Crystal & Symmetry & Functional & Remark & Result \\
\hline
ordered Sr0.75Ca0.25FeO3 & Amm2 & r2SCAN+U & - & nearest neighbours (Fe–O) 1.91 Å; nearest neighbours (Ca–O) 2.50 Å; nearest neighbours (Sr–O) 2.59 Å \\
Cs2MnP2Se6 & P21/c & r2SCAN+rVV10 shifted to the HSE06 gap & - & calculated onset above band gap 0.11 eV; onset of direct absorption at 10 per μm 3.70 eV; direct absorption at 589 nm 0.00 per μm; efficiency of an ideal solar cell 0.5 μm thick by direct absorption 6.6 % \\
UHSeI & R3m & r2SCAN+rVV10 & - & electron effective mass 2.40 electron masses \\
AcCoIrO6 & P312 & r2SCAN+U & - & nearest neighbours (Co–O) 1.90 Å; nearest neighbours (Ir–O) 1.93 Å; nearest neighbours (Ac–O) 2.51 Å \\
BiMnGaO5 & Pbam & r2SCAN+U & - & electron density of states mass 1.8 m_e; effective density of conduction states at 300 K 6.2e+19 per cm³; distance to the next conduction band of its spin 0.09 eV; hole mass 2.8 m_e; hole density of states mass 4.2 m_e; effective density of valence states at 300 K 2.2e+20 per cm³ \\
CuZnF4 & C2/c & r2SCAN+U & - & energy above hull 34 meV/atom; density 5.01 g/cm³ \\
Ca2PdAs2 & C2/m & DFT (r2SCAN) & - & mean Bader charge (Ca) 1.42 e; mean Bader charge (Pd) -0.74 e; mean Bader charge (As) -1.05 e \\
Sr2Cu3O5 & Immm & DFT (r2SCAN) & - & mean Bader basin volume (Sr) 15.4 Å³; mean Bader basin volume (Cu) 10.6 Å³; mean Bader basin volume (O) 12.2 Å³ \\
K2LaAcTe4 & P2/m & r2SCAN+rVV10 & - & electron mass (at 13° from a) 0.52 m_e; electron mass (along b) 0.58 m_e; electron mass (at 13° from the normal to the ab plane) 0.70 m_e \\
Ca2IrAl & R3m & r2SCAN+rVV10 & - & mean Bader basin volume (Ca) 24.6 Å³; mean Bader basin volume (Ir) 51.5 Å³; mean Bader basin volume (Al) 12.6 Å³ \\
CaCoZnP & P4/nmm & DFT (r2SCAN) & - & magnetic moment 0.12 μB per atom \\
CaZnTi2O6 & C2/c & DFT (r2SCAN) & - & mean Bader charge (Ca) 1.64 e; mean Bader charge (Zn) 1.34 e; mean Bader charge (Ti) 2.28 e; mean Bader charge (O) -1.26 e \\
La5AuZn4 & P4/mmm & DFT (r2SCAN) & metallic, and in good metals electrons carry most of the heat & bulk over shear modulus 2.08; longitudinal sound speed 3.47 km/s; transverse sound speed 1.88 km/s; mean sound speed 2.10 km/s; Debye temperature 210 K; minimum lattice thermal conductivity 0.45 W/(m K) \\
Ce2Si7 & Cmmm & DFT (r2SCAN) & - & resistivity times mean free path along worst axis 15.7 ×10⁻¹⁶ Ω m² \\
Ti2TaW & Imma & DFT (r2SCAN) & - & colour CIELAB (L*) 76; colour CIELAB (a*) 2; colour CIELAB (b*) 1; colour CIELAB (C*) 3 \\
Nb5Se4 & I4/m & DFT (r2SCAN) & - & shear modulus 54.5 GPa; Young's modulus 142 GPa; Poisson ratio 0.31; density 7.60 g/cm³; hydrostatic bulk modulus 122 GPa; universal anisotropy index 1.6 \\